At the r2SCAN ΔSCF level, an O atom (neighbours Ga at 1.88 Å (which has 4 O), Ga at 1.92 Å (3 O), Zn at 1.98 Å (4 O), Zn at 2.19 Å (4 O); 2.12 Å from the defect) at an O vacancy (charge 0; the missing O was bonded to 1 In, 1 Ga and 1 Zn; nearest metals Ga at 1.5 Å, Zn at 1.8 Å, In at 1.8 Å, In at 3.4 Å and Zn at 3.4 Å) in a-InGaZnO4 obtained at a quenching rate of 3 K ps⁻¹ (remark: not checked against measurements; a learned potential made the glass) shows a core-level O 1s binding-energy shift (relative to its element's mean in the defect-free film) of 0.32 eV.